Computed values

According to DFT-r2SCAN, Zn2Ir2Ni3 in #12 has a site-projected magnetic moment of Ir of 0.43 μ_B.